DFT results

With DFT-r2SCAN, we obtain for Y2SeS2 in Pnma a calculated band gap of 1.06 eV.
With DFT-r2SCAN, we obtain for NbMoC in Fdd2 a volume of 13.1 Å³/atom.
With DFT-HSE06, we obtain for Na2MgCrF7 weberite a calculated band gap of 5.94 eV.
With r2SCAN+U, we obtain for NiSnO3 in R-3 a magnetic moment of 0.00 μB/atom.